Simulation summary

Within r²SCAN+D4, Ag2KPSe4 in I-42m is found to have a direction-averaged hole mass mh (harmonic mean) of 0.444 m0.

Within r2SCAN, Ag3K2CsC6 in C2/m is found to have a direction-averaged hole mass mh (harmonic mean) of 1.000 m0, a maximum phonon frequency at Γ (simulation cell) of 2011 cm⁻¹ and an energy of mixing ΔE_mix (reference states: CsAgC2 and KAgC2, both in space group P4/mmm) of 15.34 meV atom⁻¹.

Zn3CdMg2S6 in P3m1 was studied in HSE06 (remark: doubtful), where its direction-averaged hole mass mh (harmonic mean) equals 0.619 m0.

Within r2SCAN, La2SrF8 in C2/m (remark: doubtful) is found to have a direction-averaged hole mass mh (harmonic mean) of 1.917 m0.

Within r2SCAN, LiYSTe in R-3m is found to have a direction-averaged hole mass mh (harmonic mean) of 0.668 m0.

Within optB88-vdW, RbAgMgCl4 in I4mm is found to have a direction-averaged hole mass mh (harmonic mean) of 2.579 m0.

Within PBEsol, HfBaSb2O8 in C2/m (remark: doubtful) is found to have a direction-averaged hole mass mh (harmonic mean) of 3.345 m0.

Within r2SCAN, Ba3O2Se in P-3m1 is found to have a direction-averaged hole mass mh (harmonic mean) of 0.841 m0.